Within r2SCAN+rVV10, the reaction [C2H6N]* + MoCl5 → Cl* + [C2H6N]MoCl4 at a full inhibitor layer of (dimethylamino)trimethylsilane (bound by SiMe3(NMe2) + F* → C2H6N* + SiC3H9F; 2.5 per nm²) on amorphous HfO₂ bearing 6.7 fluorine atoms per square nanometer (supercell area of 1.19 nm²) (remark: not checked against measurements; in the adsorbed product the ligand only bridges to the surface; one patch of a glass that a learned potential made; other bonds change too; the slab has a lower form) is found to have an energy of the adsorbed products relative to the separated reactants of -1.79 eV.